## gaseous HfF4(OH2), name: aquatetrafluorohafnium
ωB97M-V//ωB97X-D3(BJ) results
remark: not checked against measurements
vertical electron affinity: 0.05 eV
adiabatic electron affinity (the anion is in loosely held pieces): 0.09 eV
anion vertical detachment energy (the anion is in loosely held pieces): 2.59 eV